Calculated properties

AlBaPt2 (space group R-3m) by r2SCAN -> Ba 5d projected DOS at the Fermi level (states/eV per Ba atom) 0.34, Pt 5d projected DOS at the Fermi level (states/eV per Pt atom) 0.17, Al 3p projected DOS at the Fermi level (states/eV per Al atom) 0.35
Cl4H3Rb (space group R-3c) by r2SCAN -> electric field gradient (EFG) Vzz at rubidium nuclei -1.87 ×10²¹ V/m², electric field gradient asymmetry η at the rubidium nucleus 0.00, magnitude of the Rb quadrupole coupling constant 6.05 MHz, Rb NQR frequency ν_NQR (highest line) 3.02 MHz, electric field gradient (EFG) Vzz at hydrogen nuclei 1.59 ×10²¹ V/m², electric field gradient asymmetry η at the hydrogen nucleus 0.02
CuGaNi2Sc4 (space group R-3m) by r2SCAN -> volume-specific absorption cross-section σ_abs/V of a small sphere in H₂O (400–700 nm) 18 μm²/μm³, volume-specific absorption cross-section σ_abs/V of a small sphere in H₂O (700–1350 nm) 12 μm²/μm³
Bi2CaSn (space group P4/mmm) by r2SCAN+rVV10 -> atomic volume 29.8 Å³ per atom